sapphire (Al2O3), N(i) defect, charge +1, spin 1, about C1 symmetry, nucleus: Al with 5 O at 1.78 to 2.00 Å and 1 N at 1.90 Å, 1.9 Å from the atom with the most spin by PBEsol on HSE06 geometries (remark: a lower, rearranged state exists; the ground state is unsure; the sign means little, as η is near 1) -> quadrupole coupling eQVzz/h of ²⁷Al -6.89 MHz